First-principles data

Mn₄NaO₈ (I4/m, tetragonal), element: Na by r2SCAN+U -> calculated band gap with all the Na removed 1.87 eV